DFT results

At the DD-r²SCAN level, a pair made of an O-site vacancy and a C substitutional on O (VO–CO) in monoclinic hafnium oxide in P2₁/c, monoclinic (in its lowest form at each charge) (remark: not checked against measurements) shows a charge-state transition level (0/-1) referenced to the VBM of 4.98 eV, a shift per unit pressure of the (0/-1) defect level measured from the valence band edge, ET − EV of 6 meV/GPa and a pressure coefficient of the (0/-1) transition level relative to the conduction band, as depth below the CBM of 2 meV/GPa.
According to harmonic transition-state theory on rev-vdW-DF2, the reaction SiCl2N(CH3)2* → N(CH3)2* + SiCl2* on Ru/Si-terminated CsCl-type RuSi(110) (remark: this method missed its lab check on barriers) has a log10 kf(200 °C) in s⁻¹ of 3.8, a log10 kf(300 °C) in s⁻¹ of 5.6, a log10 kf(400 °C) in s⁻¹ of 6.8 and a log10 of the backward rate constant in site⁻¹ s⁻¹ at 300 °C and unit coverages of 10.4.